Simulation summary

r²SCAN predicts that GaCuMg [Pnma] has an average partial charge on magnesium by Bader partitioning of 1.58 e, an average partial charge on copper by Bader partitioning of -1.08 e and an average partial charge on gallium by Bader partitioning of -0.51 e.
r²SCAN predicts that NaY3SiS7 [P63] has an average partial charge on sodium by Bader partitioning of 0.81 e, an average partial charge on yttrium by Bader partitioning of 2.06 e, an average partial charge on silicon by Bader partitioning of 2.71 e and an average partial charge on sulfur by Bader partitioning of -1.38 e.
r²SCAN+rVV10 predicts that C3H11AlOSi [C2/c] has an average partial charge on aluminum by Bader partitioning of 2.43 e, an average partial charge on hydrogen by Bader partitioning of -0.12 e, an average partial charge on silicon by Bader partitioning of 3.04 e, an average partial charge on carbon by Bader partitioning of -0.81 e and an average partial charge on oxygen by Bader partitioning of -1.73 e.
r²SCAN predicts that Ru3Y2Ge5 [Ibam] has an average partial charge on yttrium by Bader partitioning of 1.74 e, an average partial charge on ruthenium by Bader partitioning of -0.77 e and an average partial charge on germanium by Bader partitioning of -0.23 e.
r²SCAN+rVV10 predicts that Tl2Zr2S5 [C2/c] has an average partial charge on thallium by Bader partitioning of 0.65 e, an average partial charge on zirconium by Bader partitioning of 2.14 e and an average partial charge on sulfur by Bader partitioning of -1.12 e.
r²SCAN gives TaGdSi [P4/nmm] an average partial charge on gadolinium by Bader partitioning of 1.29 e, an average partial charge on tantalum by Bader partitioning of 0.46 e and an average partial charge on silicon by Bader partitioning of -1.75 e.
r²SCAN+rVV10 predicts that Sc2SbTe [R3m] has an average partial charge on scandium by Bader partitioning of 1.54 e, an average partial charge on antimony by Bader partitioning of -1.72 e and an average partial charge on tellurium by Bader partitioning of -1.37 e.
r²SCAN+rVV10 gives K2LiScBr6 [Fm-3m] an average partial charge on potassium by Bader partitioning of 0.89 e, an average partial charge on lithium by Bader partitioning of 0.91 e, an average partial charge on scandium by Bader partitioning of 1.92 e and an average partial charge on bromine by Bader partitioning of -0.77 e.